| Compound | Symmetry | System | Method | Remark | Result |
|---|---|---|---|---|---|
| ordered W0.5Mo0.5Se2 | Pmma | freestanding sheet, 2 layers | LDA | - | CBM depth below vacuum 4.17 eV |
| As1 Br1 W1 | P63mc | freestanding sheet, 3 layers | rev-vdW-DF2 | doubtful | work function 6.00 eV |